Within LAK on r²SCAN geometries, an O atom (bonded to 3 In and 1 Ga; 2.55 Å from the defect) at interstitial H (charge -1; as a hydroxyl; nearest metals Zn at 2.3 Å, In at 2.5 Å, In at 2.6 Å, In at 2.7 Å and In at 2.9 Å) in amorphous InGaZnO4 (cooled at 270 K/ps) (remark: such values missed their lab check; a learned potential made the glass; metals trap two of the electrons, and in HSE06 such forms are almost never as stable as charge +1) is found to have a quadrupole coupling C_Q of ¹⁷O of 3.43 MHz.